Within DD-RSH-CAM, C on O's site in monoclinic HfO2 (P21/c) (on the 4e site with 3 Hf + 1 O neighbours at a mean 2.19 Å) (remark: a charge may not be stable) is found to have a (0/+) level relative to the valence band maximum of 3.87 eV, a (0/+) level's depth below the conduction band minimum of 2.91 eV, a (-/0) level relative to the valence band maximum of 3.99 eV and a (-/0) level's depth below the conduction band minimum of 2.79 eV.